At the DFT-r2SCAN level, Al2 O9 Se3 [P6₃/m, hexagonal] shows a heat capacity per unit mass at constant volume and 298 K of 0.568 J/g·K.

At the DFT-r2SCAN level, O3 Pr1 Rh1 [Pnma, orthorhombic] shows a heat capacity per unit mass at constant volume and 298 K of 0.339 J/g·K.

According to r²SCAN+U, Fe1 Mg3 O8 Si2 [Pmc2₁, orthorhombic] has a heat capacity per unit mass at constant volume and 298 K of 0.760 J/g·K.

At the DFT-r2SCAN level, Li2PtO3 [C2/m] shows a heat capacity per unit mass at constant volume and 298 K of 0.443 J/g·K.

According to r²SCAN+rVV10, Ba2SrB2S6 [C2/m] has a heat capacity per unit mass at constant volume and 298 K of 0.401 J/g·K.

According to DFT-r2SCAN, Cl2 Nd2 O7 Ta2 [C2/m, monoclinic] has a heat capacity per unit mass at constant volume and 298 K of 0.314 J/g·K.

According to DFT-r2SCAN, Ba6 F34 Mg11 [P-1, triclinic] has a heat capacity per unit mass at constant volume and 298 K of 0.618 J/g·K.

According to r²SCAN+U, F6 Fe2 Mn1 [P4₂/mnm, tetragonal] has a heat capacity per unit mass at constant volume and 298 K of 0.696 J/g·K.

At the r²SCAN+rVV10 level, Ca6 S1 Se5 [C2/m, monoclinic] shows a heat capacity per unit mass at constant volume and 298 K of 0.424 J/g·K.

At the DFT-r2SCAN level, Cu1 La1 Mg1 P2 [P3m1, trigonal] shows a heat capacity per unit mass at constant volume and 298 K of 0.395 J/g·K.

At the r²SCAN+U level, Cr2 O4 Ti1 [I4₁/amd, tetragonal] shows a heat capacity per unit mass at constant volume and 298 K of 0.616 J/g·K.

According to DFT-r2SCAN, Cu1 O2 Rb1 [Cmcm, orthorhombic] has a heat capacity per unit mass at constant volume and 298 K of 0.441 J/g·K.

At the DFT-r2SCAN level, monoclinic InPO₄·2H₂O shows a heat capacity per unit mass at constant volume and 298 K of 0.658 J/g·K.

At the DFT-r2SCAN level, Ba2 Hf1 O1 S3 [Immm, orthorhombic] shows a heat capacity per unit mass at constant volume and 298 K of 0.284 J/g·K.

At the r²SCAN+rVV10 level, Cs1 Er1 Te3 Zn1 [Cmcm, orthorhombic] shows a heat capacity per unit mass at constant volume and 298 K of 0.196 J/g·K.

At the r²SCAN+U level, KNiGa₂(PO₄)₃·2H₂O [C2/c, monoclinic] shows a heat capacity per unit mass at constant volume and 298 K of 0.681 J/g·K.

According to DFT-r2SCAN, C3 F1 La2 Na1 O9 [P-6m2, hexagonal] has a heat capacity per unit mass at constant volume and 298 K of 0.528 J/g·K.

According to r²SCAN+rVV10, PdS2O6F2 [P-3] has a heat capacity per unit mass at constant volume and 298 K of 0.595 J/g·K.

According to DFT-r2SCAN, Ge4 O9 Sr1 [P321, trigonal] has a heat capacity per unit mass at constant volume and 298 K of 0.476 J/g·K.

At the DFT-r2SCAN level, Co1 Ga2 S4 [I-4, tetragonal] shows a heat capacity per unit mass at constant volume and 298 K of 0.474 J/g·K.

At the r²SCAN+rVV10 level, Cd1 I6 Tl4 [P4/mnc, tetragonal] shows a heat capacity per unit mass at constant volume and 298 K of 0.161 J/g·K.

At the DFT-r2SCAN level, N2 O3 Zr3 [Cm, monoclinic] shows a heat capacity per unit mass at constant volume and 298 K of 0.428 J/g·K.

According to DFT-r2SCAN, Ba3SrSi2 [Pmc21] has a heat capacity per unit mass at constant volume and 298 K of 0.262 J/g·K.

At the DFT-r2SCAN level, Bi1 Ir1 Se1 [P2₁3, cubic] shows a heat capacity per unit mass at constant volume and 298 K of 0.149 J/g·K.

According to DFT-r2SCAN, Ba2 Ca1 O3 [P-3m1, trigonal] has a heat capacity per unit mass at constant volume and 298 K of 0.379 J/g·K.

At the DFT-r2SCAN level, Ba1 Cu1 O6 Te2 [C2/c, monoclinic] shows a heat capacity per unit mass at constant volume and 298 K of 0.361 J/g·K.

According to DFT-r2SCAN, LiTaTeO6 [R3] has a heat capacity per unit mass at constant volume and 298 K of 0.397 J/g·K.

According to DFT-r2SCAN, Al2 Ca1 Ge2 O8 [P-3, trigonal] has a heat capacity per unit mass at constant volume and 298 K of 0.611 J/g·K.

At the r²SCAN+rVV10 level, C₈H₁₀N₄O₂ [P2₁/c, monoclinic] shows a heat capacity per unit mass at constant volume and 298 K of 1.15 J/g·K.

At the DFT-r2SCAN level, Mg2 O8 Pd3 [C2/m, monoclinic] shows a heat capacity per unit mass at constant volume and 298 K of 0.471 J/g·K.

According to r²SCAN+U, Ni1 O10 U3 [P-1, triclinic] has a heat capacity per unit mass at constant volume and 298 K of 0.299 J/g·K.

According to r²SCAN+rVV10, monoclinic Pb3(PO4)2 [C2/c] has a heat capacity per unit mass at constant volume and 298 K of 0.289 J/g·K.